Simulation summary

crystal & case & theory & result \\
\hline
boron nitride & boron recoil atom, h-BN structure, bonded to 3 N, 192-atom cell, 0 K, r2SCAN+rVV10 lattice parameters, PKA direction [-1 0.31 0.69 0.57] in four-index notation, 47° off-bond, 0.8 Å impact parameter on the N atom 4.0 Å ahead, individual trajectory, recoil energy 42.8 eV & r2SCAN molecular dynamics & elapsed time t at peak PE 68.9 fs; PKA displacement at the potential energy maximum 3.98 Å; minimum B–B pair separation r_min attained in the simulation box 1.26 Å; shortest B-N interatomic distance in the supercell during the trajectory 0.94 Å; minimum N–N pair separation r_min attained in the simulation box 1.38 Å \\
Sb2Te3 & recoiling Te atom, tetradymite structure, bonded to 6 Sb, 140-atom cell at 0 K, at r2SCAN+rVV10's lattice, kicked along [0.61 -1 0.39 -0.08], 37° from pointing at a bonded neighbour, on a line that passes 1.6 Å from the Te atom 4.0 Å ahead, one trajectory after a recoil of 20.6 eV & r2SCAN molecular dynamics & elapsed time t at peak PE 299.6 fs; PKA displacement at the potential energy maximum 4.15 Å; minimum Sb–Sb pair separation r_min attained in the simulation box 2.71 Å; shortest Sb-Te interatomic distance in the supercell during the trajectory 2.23 Å; minimum Te–Te pair separation r_min attained in the simulation box 2.30 Å \\